Calculations on B on N's site in BN (F-43m) (charge 0, spin 1, about Cs symmetry, nucleus: B with 4 B at 1.59 to 1.74 Å, part of the defect and with the most spin) with hybrid DFT (HSE06) (remark: the ground state is unsure; in a test radical the isotropic part was over 25% off the all-electron value) yield a smallest-magnitude principal value of the ¹¹B hyperfine tensor of 8.47 MHz, a principal ¹¹B hyperfine coupling constant with the second-largest absolute value of 11.1 MHz, a ¹¹B hyperfine tensor eigenvalue of largest magnitude of -42.7 MHz and a core contribution to A$_{iso}$(¹¹B) of -44.1 MHz.